At the rev-vdW-DF2//r2SCAN+rVV10 level, the reaction O-AlMe(OiPr)* + O3 → O-Al(OiPr)(CH2-OOOH)* (oxidant's insertion; following O-H* + AlMe2(OiPr) → O-AlMe(OiPr)* + CH4; the grafted Al is bonded to one O and one OH of the surface) on low-cristobalite SiO2(101) with 4.9 single silanol groups per square nanometre (1.63 nm² cell) (remark: not checked against measurements; one determinant describes ozone poorly) shows an activation barrier (from the adsorbed state) of 0.68 eV, a transition-state energy (relative to the separated reactants) of 0.32 eV, a reverse barrier of 1.92 eV and an overall barrier (largest rise from any state to a later one) of 0.68 eV. At the RPBE//r2SCAN+rVV10 level, the etch step (*Si)2SiBr2 + HBr(g) → (*Si)SiBr3 + *SiH (HBr breaking the Si-Si back bond; once the site has reacted with 1 HBr) on Si(111), with one Br on each top Si atom (1.15 nm² cell) (remark: r2SCAN+rVV10 missed its lab check on barriers; a barrierless path may exist; a higher saddle may lie on the way; includes the strain of a crowded layer; other bonds change too; the saddle covers only a later part of the step) shows an activation barrier (from the adsorbed state) of -0.60 eV, a transition-state energy (relative to the separated reactants) of -0.57 eV and an overall barrier (largest rise from any state to a later one) of 0.03 eV.